First-principles data

Crystal  Space group  Method  Result
CsGdHgSe$_{3}$  Cmcm  r2SCAN+rVV10  RMS atomic displacement (Hg, a axis, 298 K) 0.140 Å; rms vibrational amplitude of Hg in the b direction at 298 K 0.165 Å; square root of the c-axis mean-square displacement (MSD) of Hg at 298 K 0.108 Å; RMS atomic displacement (Se, a axis, 298 K) 0.110 Å; rms vibrational amplitude of Se in the b direction at 298 K 0.119 Å; square root of the c-axis mean-square displacement (MSD) of Se at 298 K 0.108 Å
Mg$_{2}$OSe  Pmmn  r2SCAN  ε$_{s}$ 14